DFT results

With HSE06 ΔSCF on r2SCAN+rVV10 geometries, we obtain for a surface Al atom (bonded to 6 O; 0.7 Å below the adsorbate-free surface's top heavy atom) beside reacted Cl2 (split into Cl (on O) and Cl (on Al)) on bare α-Al₂O₃ (0001) substrate (at a coverage of 0.73/nm²) (remark: its lab check passed, but had no case like this; its calibration, in a metal, may not carry over; other products may be lower) a binding energy Eb of the aluminum 2p3/2 level with respect to the vacuum level of the surface without adsorbates (calibrated to one measured line) of 78.66 eV.